Computed values

## AuScO2 (P63/mmc), (10-10) surface, 11.2 Å film
PBEsol results
surface energy: 0.78 J/m²

## Y2CuGa8 (Cmmm), Al substituting for Ga (site 2 of 3), 1 in 24
r2SCAN results
lattice constant a: 6.067 Å
lattice constant b: 6.079 Å
lattice constant c: 10.92 Å
mean distance from the doped site to its 12 nearest neighbours: 3.012 Å
change in volume per atom: 0.015 %

## monoclinic zirconium oxide, (001) face, slab thickness = 7.8 Å
PBEsol results
surface energy: 1.45 J/m²
observed: ZrO2 (monoclinic, P21/c): mean surface energy = 3.4 J/m² (surface enthalpy, anhydrous surface, averaged over facets, calorimetry on nanoparticles)

## ScInAl2O6 (R3), neutral Al vacancy (site 2 of 2), 40-atom cell
PBE results
net spin moment of the cell: 3 μB
largest spin moment on one atom: 0.356 μB

## A15 Nb3Pb, neutral vacancy on the lead sublattice (V(Pb)), 32-atom host supercell, Pb-rich regime
PBEsol results
formation energy: 3.66 eV

## TaPtAs2Br2 (Pm)
PBE+D3(BJ) results
density of states within about 0.2 eV of the Fermi level: 0.365 states/eV per atom

## NaCl-type terbium monoselenide
PBE results
magnetic moment: 2.79 μB per atom

## hexagonal BiCu (P63/mmc, #194), (11-20) face, slab thickness = 4.4 Å
PBE results
theoretical band gap: 0.00 eV
observed: bulk BiCu (NiAs type, P63/mmc): band gap = 0 eV (a metal, no gap)